DFT results

We ran r2SCAN on B2 WMo (Pm-3m) and found that its formation energy is -0.01 eV/atom.
We ran r2SCAN on Pd₆ScSi₄ (P6̄m2) and found that its formation energy is -0.76 eV/atom.
We ran r2SCAN on V₁₂Ag₁₁KF₇₂ (C2/m) and found that its formation energy is -2.59 eV/atom.
When SnBeAg₂Te₄ (I4̄) is calculated with r2SCAN, the formation energy is -0.24 eV/atom.
When ZnZr₈Hf₂Sb₅ (I422) is calculated with r2SCAN, the formation energy is -0.72 eV/atom.
When metacinnabar (HgS) is calculated with HSE06+D3, the formation energy is -0.24 eV/atom. As measured, HgS (F-43m) has a formation enthalpy of -0.278 eV/atom (black, cubic).
We ran HSE06 on Mg2V2O7 (C2/m) and found that its formation energy is -2.63 eV/atom. When Mg2V2O7 (phase not stated) is measured, the formation enthalpy is -2836 kJ/mol (298 K).
We ran r2SCAN on CuAl2-type Sn₂Fe and found that its formation energy is 0.13 eV/atom.
We ran r2SCAN on GaPtEr (Pnma) and found that its formation energy is -1.23 eV/atom.
We ran r2SCAN on Rh₇W (Fm3̄m) and found that its formation energy is -0.11 eV/atom.
When Sc₃BO₆ (Pnma) is calculated with HSE06+D3, the formation energy is -3.50 eV/atom.
When Ta15Al (Pm-3m) is calculated with r2SCAN, the formation energy is -0.03 eV/atom.
When ZnRh₃Sr₂ (R3̄m) is calculated with r²SCAN+rVV10, the formation energy is -0.35 eV/atom.
We ran r2SCAN on PrYMg4 (F-43m) and found that its formation energy is -0.12 eV/atom.
We ran r²SCAN+rVV10 on In₈AuAs₇S₃₂ (P1) and found that its formation energy is -0.24 eV/atom.
We ran r2SCAN on BiAsS₃ (Pna2₁) and found that its formation energy is -0.26 eV/atom.